CO2 adsorbed on the clean InP(110) surface, molecular adsorption, coverage 0.68 nm⁻² / r2SCAN+rVV10 / shortest nonbonded distance from adsorbate O to surface In 2.96 Å / largest change in C-O bond length on adsorption 0.002 Å